Computed values

According to r²SCAN+rVV10, the etch step (*Si)2(*SiCl)GeCl → the surface without it + GeCl2(g) (GeCl2 leaving, with its neighbour's Cl) on 2×1-reconstructed Si0.5Ge0.5(100) surface, one Cl per dimer atom (initial bond lengths at one Ge site: Ge–Cl 2.16 Å, Ge–Si 2.40, 2.41, 2.46 Å, cell area 1.22 nm²) (remark: one random arrangement of the alloy; other bonds change too; the saddle covers only part of the step; the saddle may be that of another motion) has a change in zero-point energy from initial state to transition state of -0.08 eV.
At the r²SCAN+rVV10 level, the reaction Si3H8(g) + H* → SiH3* + Si2H6(g) (exchange with a surface group; the molecule's Si atom gives one of its own H atoms to the leaving group, and takes the surface's) at a surface Si atom on H-covered Si(001)-2×1, strained by −3.0% in its plane (2.22 nm² cell) shows a zero-point energy correction to the activation energy from the adsorbed state of -0.07 eV, a zero-point energy correction to the transition-state energy relative to the separated reactants of -0.03 eV, a zero-point energy correction to the adsorption energy before reaction of 0.04 eV and a zero-point energy correction to the reaction energy from the separated reactants to the separated products of 0.00 eV.